wurtzite GaN (space group P63mc), Ir_{i}, charge 0, spin 1/2, about Cs symmetry, nucleus: Ga with 4 N at 1.91 to 2.06 Å and 1 Ir at 2.43 Å, 2.43 Å from the atom with the most spin, mean of 2 alike by DFT-HSE06 (remark: the isotropic part lacks core polarization) -> ⁶⁹Ga isotropic hyperfine coupling -102 MHz, axial hyperfine coupling constant b of ⁶⁹Ga (with A∥ = a + 2b) 4.92 MHz